Simulation summary

| crystal | system | method | remark | ⁷¹Ga NMR quadrupolar coupling parameter C_Q [MHz] |
|---|---|---|---|---|
| amorphous InGaZnO4 generated with a cooling rate of 270 K/ps | Ga atom (bonded to 4 O at 1.80 to 1.92 Å) (the higher in coupling of 2 such), defect-free, quenched sample 2 | r2SCAN with semicore states | such values missed their lab check; a learned potential made the glass | 17.7 |